Relaxed structures from a DFT study of the etch step H(g) → H (on its neighbour Ge), with the surface's Ge-Ge parted (the first reaction of H• near the Ge-Ge chain bond of (*Ge)(*GeF)2GeF) on Ge(110), with one F on each top Ge atom

They can include metastable forms and reference structures, such as a clean host or a free molecule. Learned potentials proposed many of the starting structures, and made any amorphous part.

A slab (F12Ge60H13, net moment 1 μB), relaxed in r2SCAN+rVV10 with the first 24 atoms held:
85
Lattice="11.9997 0 0 0 11.3135 0 0 0 25" pbc="T T F"
H 2 0.518 6
H 6 0.518 6
H 10 0.518 6
H 0 3.724 6
H 4 3.724 6
H 8 3.724 6
H 2 6.175 6
H 6 6.175 6
H 10 6.175 6
H 0 9.381 6
H 4 9.381 6
H 8 9.381 6
Ge 2 1.414 7.253
Ge 6 1.414 7.253
Ge 10 1.414 7.253
Ge 0 2.828 7.253
Ge 4 2.828 7.253
Ge 8 2.828 7.253
Ge 2 7.071 7.253
Ge 6 7.071 7.253
Ge 10 7.071 7.253
Ge 0 8.485 7.253
Ge 4 8.485 7.253
Ge 8 8.485 7.253
Ge 6.003 0.003 9.245
Ge 9.998 0.005 9.243
Ge 4 4.247 9.228
Ge 7.999 4.234 9.238
Ge 11.993 4.24 9.232
Ge 1.993 5.653 9.234
Ge 6.006 5.653 9.226
Ge 9.994 5.653 9.228
Ge 4.002 9.91 9.217
Ge 8.004 9.899 9.248
Ge 11.994 9.903 9.231
Ge 1.997 11.309 9.225
Ge 1.996 1.411 11.209
Ge 0.001 2.822 11.221
Ge 3.994 2.827 11.213
Ge 7.998 2.813 11.229
Ge 1.995 7.085 11.215
Ge 6.015 7.093 11.194
Ge 9.993 7.07 11.216
Ge 4 8.479 11.185
Ge 11.985 8.491 11.225
Ge 5.993 1.408 11.253
Ge 9.999 1.4 11.257
Ge 8.009 8.508 11.267
Ge 0.035 4.245 13.206
Ge 7.989 4.241 13.207
Ge 4.004 4.278 13.176
Ge 10.014 5.628 13.189
Ge 2.004 5.702 13.233
Ge 6.004 5.671 13.167
Ge 3.979 9.886 13.167
Ge 11.971 9.901 13.23
Ge 1.983 11.294 13.188
Ge 9.975 0.018 13.289
Ge 7.985 9.888 13.32
Ge 5.96 11.303 13.254
Ge 4.09 2.804 15.125
Ge 2.054 1.411 15.163
Ge 0.041 2.827 15.199
Ge 10.031 7.021 15.187
Ge 2.024 7.13 15.245
Ge 5.992 7.053 15.176
Ge 4.039 8.486 15.161
Ge 11.99 8.459 15.214
Ge 9.981 1.488 15.284
Ge 7.931 2.895 15.257
Ge 8.022 8.367 15.294
Ge 6.267 1.086 15.442
F 7.707 11.31 15.735
F 2.063 0.344 16.533
F 4.032 3.798 16.546
F 10.107 5.916 16.525
F 5.847 5.976 16.529
F 4.192 9.63 16.471
F 0.159 3.891 16.563
F 7.916 4.04 16.556
F 2.064 6.067 16.611
F 11.942 9.525 16.581
F 10.191 0.526 16.706
H 5.475 0.687 16.687
F 8.062 9.045 16.887

A slab (F12Ge60H13, net moment 1 μB), relaxed in r2SCAN+rVV10 with the first 24 atoms held:
85
Lattice="11.9997 0 0 0 11.3135 0 0 0 25" pbc="T T F"
H 2 0.518 6
H 6 0.518 6
H 10 0.518 6
H 0 3.724 6
H 4 3.724 6
H 8 3.724 6
H 2 6.175 6
H 6 6.175 6
H 10 6.175 6
H 0 9.381 6
H 4 9.381 6
H 8 9.381 6
Ge 2 1.414 7.253
Ge 6 1.414 7.253
Ge 10 1.414 7.253
Ge 0 2.828 7.253
Ge 4 2.828 7.253
Ge 8 2.828 7.253
Ge 2 7.071 7.253
Ge 6 7.071 7.253
Ge 10 7.071 7.253
Ge 0 8.485 7.253
Ge 4 8.485 7.253
Ge 8 8.485 7.253
Ge 0 4.241 9.241
Ge 3.998 4.25 9.225
Ge 8.002 4.25 9.225
Ge 1.998 5.661 9.247
Ge 6 5.655 9.219
Ge 10.001 5.661 9.247
Ge 0 9.893 9.23
Ge 3.993 9.898 9.24
Ge 8.007 9.898 9.24
Ge 1.996 11.312 9.232
Ge 6 11.299 9.225
Ge 10.004 11.312 9.232
Ge 2.008 1.417 11.219
Ge 6 1.407 11.212
Ge 9.992 1.417 11.219
Ge 0 2.827 11.238
Ge 4.004 2.825 11.201
Ge 7.996 2.825 11.201
Ge 6 7.091 11.187
Ge 0 8.476 11.218
Ge 3.996 8.487 11.239
Ge 8.004 8.487 11.24
Ge 1.998 7.056 11.266
Ge 10.001 7.056 11.266
Ge 6 5.663 13.148
Ge 2.027 -0.001 13.208
Ge 6 0.015 13.225
Ge 9.973 -0.001 13.208
Ge 4.021 4.234 13.189
Ge 7.979 4.234 13.188
Ge 0 9.95 13.16
Ge 0 4.215 13.258
Ge 2.002 5.639 13.285
Ge 9.997 5.639 13.285
Ge 4.024 9.887 13.263
Ge 7.976 9.887 13.264
Ge 0 8.556 15.133
Ge 2.061 1.42 15.198
Ge 9.939 1.42 15.197
Ge 0 2.749 15.237
Ge 6 7.01 15.174
Ge 3.957 2.97 15.28
Ge 8.043 2.97 15.28
Ge 1.957 7.132 15.258
Ge 10.043 7.132 15.259
Ge 4.019 8.424 15.257
Ge 7.981 8.424 15.257
F 6 0.428 15.994
Ge 6 2.156 16.344
F 3.406 4.254 16.338
F 8.594 4.255 16.338
F 6 5.769 16.415
F 0 9.665 16.475
F 2.155 0.357 16.57
F 9.844 0.357 16.569
F 0 3.809 16.609
F 1.748 6.279 16.749
F 10.252 6.279 16.749
F 4.111 9.452 16.651
F 7.888 9.452 16.652
H 6 2.272 17.865

A slab (F12Ge60H13), relaxed in r2SCAN+rVV10 with the first 24 atoms held:
85
Lattice="11.9997 0 0 0 11.3135 0 0 0 25" pbc="T T F"
H 2 0.518 6
H 6 0.518 6
H 10 0.518 6
H 0 3.724 6
H 4 3.724 6
H 8 3.724 6
H 2 6.175 6
H 6 6.175 6
H 10 6.175 6
H 0 9.381 6
H 4 9.381 6
H 8 9.381 6
Ge 2 1.414 7.253
Ge 6 1.414 7.253
Ge 10 1.414 7.253
Ge 0 2.828 7.253
Ge 4 2.828 7.253
Ge 8 2.828 7.253
Ge 2 7.071 7.253
Ge 6 7.071 7.253
Ge 10 7.071 7.253
Ge 0 8.485 7.253
Ge 4 8.485 7.253
Ge 8 8.485 7.253
Ge 1.998 0 9.229
Ge 6.006 0.003 9.241
Ge 10.006 0.007 9.235
Ge 4.001 4.247 9.228
Ge 11.993 4.234 9.242
Ge 1.986 5.646 9.224
Ge 6.009 5.645 9.211
Ge 0.004 9.898 9.235
Ge 4.001 9.9 9.235
Ge 8.011 9.909 9.22
Ge 8.005 4.232 9.254
Ge 9.998 5.658 9.252
Ge 2.002 1.417 11.214
Ge 6.002 1.425 11.234
Ge 10.007 1.427 11.229
Ge 3.998 2.826 11.211
Ge 1.986 7.042 11.224
Ge 6.024 7.067 11.183
Ge 3.991 8.432 11.191
Ge 8.02 8.484 11.191
Ge 11.989 8.486 11.229
Ge 8.006 2.843 11.278
Ge 11.998 2.846 11.257
Ge 10.007 7.051 11.276
Ge 6.093 5.616 13.13
Ge 9.975 0.055 13.235
Ge 4.07 4.251 13.189
Ge 2.018 5.616 13.215
Ge 3.995 9.8 13.197
Ge -0.001 9.939 13.204
Ge 8.002 9.926 13.154
Ge 2.032 11.286 13.182
Ge 5.954 11.251 13.17
Ge 11.997 4.234 13.289
Ge 10.001 5.701 13.342
Ge 8.059 4.156 13.376
Ge 2.096 1.431 15.131
Ge 6.074 7.028 15.104
Ge 7.957 8.551 15.147
Ge 4.122 2.813 15.159
Ge 1.979 7.054 15.185
Ge 4.024 8.342 15.206
Ge 0.054 8.549 15.206
Ge 9.964 1.431 15.293
Ge 0.052 2.747 15.259
Ge 10.007 7.262 15.323
Ge 5.623 0.895 15.377
Ge 8.444 3.402 15.802
F 9.946 4.434 15.765
F 7.23 1.203 16.031
F 6.286 5.909 16.433
H 5.031 11.217 16.369
F 10.052 0.189 16.506
F 2.261 0.37 16.506
F 7.661 9.66 16.461
F 4.143 3.85 16.553
F 1.933 6.019 16.576
F 0.251 9.614 16.561
F 0.364 3.674 16.691
F 4.065 9.296 16.664
F 9.934 6.669 16.952

A slab (F12Ge60H13, net moment 1 μB), relaxed in r2SCAN+rVV10 with the first 24 atoms held:
85
Lattice="11.9997 0 0 0 11.3135 0 0 0 25" pbc="T T F"
H 2 0.518 6
H 6 0.518 6
H 10 0.518 6
H 0 3.724 6
H 4 3.724 6
H 8 3.724 6
H 2 6.175 6
H 6 6.175 6
H 10 6.175 6
H 0 9.381 6
H 4 9.381 6
H 8 9.381 6
Ge 2 1.414 7.253
Ge 6 1.414 7.253
Ge 10 1.414 7.253
Ge 0 2.828 7.253
Ge 4 2.828 7.253
Ge 8 2.828 7.253
Ge 2 7.071 7.253
Ge 6 7.071 7.253
Ge 10 7.071 7.253
Ge 0 8.485 7.253
Ge 4 8.485 7.253
Ge 8 8.485 7.253
Ge 2 0.004 9.232
Ge 0 4.242 9.232
Ge 4.001 4.236 9.236
Ge 7.998 4.245 9.227
Ge 2.002 5.65 9.23
Ge 5.996 5.653 9.225
Ge 10.001 5.655 9.237
Ge 0.006 9.901 9.231
Ge 3.999 9.906 9.236
Ge 8 9.908 9.222
Ge 10.003 11.309 9.225
Ge 6.001 0.008 9.259
Ge 1.997 1.415 11.227
Ge 9.998 1.411 11.209
Ge 4.004 2.817 11.229
Ge 8.007 2.837 11.219
Ge 11.991 2.829 11.224
Ge 2.001 7.055 11.227
Ge 5.992 7.088 11.196
Ge 10.006 7.083 11.225
Ge 0.012 8.484 11.221
Ge 3.988 8.488 11.227
Ge 7.999 8.484 11.197
Ge 6.01 1.415 11.278
Ge 2.005 0.009 13.228
Ge 4.035 4.237 13.215
Ge 11.974 4.236 13.227
Ge 8.016 4.281 13.185
Ge 1.999 5.615 13.212
Ge 6.012 5.67 13.172
Ge 0.01 9.9 13.214
Ge 4.002 9.887 13.241
Ge 8.013 9.879 13.194
Ge 10.005 11.305 13.196
Ge 10.006 5.709 13.252
Ge 6.023 11.302 13.291
Ge 9.918 1.408 15.183
Ge 1.989 1.484 15.192
Ge 4.044 2.818 15.209
Ge 7.912 2.819 15.183
Ge 11.931 2.792 15.212
Ge 1.967 7.04 15.192
Ge 5.996 7.061 15.177
Ge 3.971 8.394 15.208
Ge 0.014 8.486 15.214
Ge 7.959 8.483 15.199
Ge 9.992 7.143 15.271
Ge 5.617 0.974 15.524
H 4.946 11.199 16.359
F 9.968 0.296 16.516
F 8.095 3.939 16.491
F 6.026 5.979 16.533
F 7.752 9.65 16.481
F 2.092 0.412 16.562
F 4.041 3.876 16.583
F 11.921 3.856 16.582
F 1.957 5.976 16.563
F 0.099 9.56 16.574
F 6.973 1.348 16.653
F 10.021 6.098 16.652
F 3.939 9.327 16.682

A slab (F12Ge60H13, net moment 1 μB), relaxed in r2SCAN+rVV10 with the first 24 atoms held:
85
Lattice="11.9997 0 0 0 11.3135 0 0 0 25" pbc="T T F"
H 2 0.518 6
H 6 0.518 6
H 10 0.518 6
H 0 3.724 6
H 4 3.724 6
H 8 3.724 6
H 2 6.175 6
H 6 6.175 6
H 10 6.175 6
H 0 9.381 6
H 4 9.381 6
H 8 9.381 6
Ge 2 1.414 7.253
Ge 6 1.414 7.253
Ge 10 1.414 7.253
Ge 0 2.828 7.253
Ge 4 2.828 7.253
Ge 8 2.828 7.253
Ge 2 7.071 7.253
Ge 6 7.071 7.253
Ge 10 7.071 7.253
Ge 0 8.485 7.253
Ge 4 8.485 7.253
Ge 8 8.485 7.253
Ge 9.999 0.005 9.232
Ge 0 4.242 9.232
Ge 4.002 4.244 9.229
Ge 7.998 4.236 9.236
Ge 9.998 5.649 9.229
Ge 1.999 5.655 9.237
Ge 6.004 5.652 9.225
Ge 4 9.909 9.222
Ge 8.001 9.906 9.236
Ge 11.993 9.902 9.23
Ge 1.996 11.309 9.225
Ge 5.999 0.009 9.259
Ge 2.003 1.411 11.21
Ge 10.003 1.414 11.228
Ge 0.009 2.828 11.224
Ge 3.993 2.837 11.222
Ge 7.996 2.817 11.229
Ge 1.994 7.084 11.224
Ge 6.008 7.087 11.196
Ge 9.999 7.054 11.226
Ge 4.001 8.484 11.196
Ge 8.013 8.486 11.226
Ge 11.988 8.485 11.22
Ge 5.99 1.415 11.28
Ge 9.996 0.008 13.228
Ge 0.025 4.236 13.226
Ge 7.964 4.236 13.215
Ge 3.983 4.281 13.189
Ge 10 5.613 13.211
Ge 1.992 5.709 13.25
Ge 5.985 5.669 13.172
Ge 3.987 9.879 13.193
Ge 8 9.886 13.239
Ge 11.991 9.9 13.213
Ge 1.996 11.306 13.197
Ge 5.979 11.299 13.291
Ge 2.082 1.408 15.185
Ge 10.013 1.484 15.192
Ge 0.071 2.793 15.212
Ge 4.088 2.819 15.188
Ge 7.957 2.816 15.21
Ge 10.034 7.039 15.189
Ge 6.004 7.061 15.175
Ge 8.03 8.393 15.205
Ge 4.04 8.483 15.197
Ge 11.986 8.486 15.214
Ge 2.007 7.143 15.269
Ge 6.39 0.966 15.526
H 7.058 11.192 16.363
F 2.031 0.296 16.518
F 3.904 3.939 16.496
F 5.974 5.98 16.532
F 4.245 9.65 16.478
F 9.909 0.411 16.561
F 5.03 1.344 16.649
F 0.079 3.859 16.58
F 7.956 3.872 16.585
F 10.044 5.974 16.56
F 1.98 6.099 16.649
F 11.897 9.561 16.572
F 8.065 9.325 16.679
